Computed values

CuInSO [C2/m] was studied in DFT-PBEsol, where its effective mass of electrons equals 0.28 m_e.
Experimentally, As2Te3 (amorphous) has an optical gap of 0.82 eV (298 K, Tauc extrapolation, optical absorption). beta-arsenic(III) telluride was studied in HISS, where its calculated energy gap equals 0.6 eV.
Within r2SCAN+SOC, Ti6NbMoGe4 [C2/m] is found to have a mean density of states in a window of roughly ±0.4 eV centred on EF of 0.691 states/eV per atom.
Within DFT-PBEsol, tetragonal Mg2Ba2As2O [I4/mmm] is found to have a single-crystal elastic constant C33 of 66.18 GPa, a single-crystal elastic constant C44 of 20.93 GPa, a Poisson's ratio (Voigt–Reuss–Hill average) of 0.212, a polycrystalline P-wave velocity of 4.148 km s⁻¹, a vt (polycrystal) of 2.506 km s⁻¹ and a Debye temperature from elastic constants of 289.7 K.